Simulation summary

crystal & space group & case & theory & remark & highest zone-center phonon [cm⁻¹] \\
\hline
Mg2CdSc6Ga3 & #65 & - & DFT (r2SCAN) & without LO-TO splitting & 284 \\
TiPdPtGa & #216 & - & DFT (r2SCAN) & without LO-TO splitting & 205 \\
HfCu2 & #191 & +1.5% (0001) biaxial strain & DFT (r2SCAN) & without LO-TO splitting & 227 \\
MgHg3Te4 & P3m1 & - & DFT (r2SCAN) & without LO-TO splitting & 249 \\